Calculated properties

| Crystal | Space group | Case | Method | avg. NN distance r$_{NN}$ [angstrom] | Height difference between the highest and lowest nuclei in the film [angstrom] | Closest atom–atom distance [angstrom] |
|---|---|---|---|---|---|---|
| HgSb$_{2}$(110) surface | I4$_{1}$/amd, no. 141 | slab thickness = 10.3 Å | r2SCAN | 2.894 | 8.406 | 2.857 |